Computed values

Ni(PF<sub>3</sub>)<sub>4</sub> on the Ni/Si-terminated NiSi(010) surface (b < a < c setting) by RPBE//rev-vdW-DF2 (remark: the same calculation in rev-vdW-DF2 missed its lab check; the surface itself rearranges) => adsorption energy E<sub>ads</sub> (negative = bound) -0.09 eV, formation energy ΔE<sub>f</sub> with respect to solid nickel and gaseous HF, PH<sub>3</sub> and H<sub>2</sub> -5.61 eV
Sn(NMe2)4 adsorbed on α-cristobalite SiO2(101) with 4.9 single silanols per nm², intact molecule, surface coverage 0.61 nm^-2 by r²SCAN+rVV10 (remark: this method missed its lab check) => adsorption energy (negative if bound) -1.36 eV
SiH(NMe2)3 adsorbed on Si(111), with one H on each top Si atom, coverage 0.87 per nm², intact by r²SCAN+rVV10 (remark: not checked against measurements) => adsorption energy (negative if bound) -0.49 eV
WF<sub>6</sub> on clean monoclinic HfO<sub>2</sub>(001), intact molecule, surface coverage 0.95 nm^-2 by r²SCAN+rVV10 (remark: not checked against measurements; the surface is metastable, as it has a lower form; at best metastable, as a reacted form is lower in r2SCAN+rVV10; a bond of the surface opens) => adsorption energy (negative if bound) -3.71 eV